Computed values

DFT-r2SCAN run on MnPd6Ni in P4/mmm, no. 123, Cu_Ni, sublattice concentration 1/4 (remark: doubtful) finished: cell spin magnetic moment = 26.78 Bohr magnetons
DFT (LDA) run on Rb4IrO4 in I4/m, no. 87, O_i (q = 0), 36-atom host supercell (remark: not the ground state) finished: cell spin magnetic moment = 11.94 Bohr magnetons, maximum atom-resolved spin moment = 1.538 Bohr magnetons
DFT-PBEsol run on chalcopyrite silver aluminum selenide in I-42d, no. 122, Li_Al, sublattice concentration 1/8 (remark: doubtful) finished: cell spin magnetic moment = 0.141 Bohr magnetons, maximum atom-resolved spin moment = 0.011 Bohr magnetons
DFT-PBEsol run on barium disilicide in P4332, no. 212, Mn_Si, sublattice concentration 1/16 (remark: doubtful: the moment doesn't fit the electron count, so bands are partly filled on this k-mesh) finished: cell spin magnetic moment = 4.013 Bohr magnetons, maximum atom-resolved spin moment = 3.322 Bohr magnetons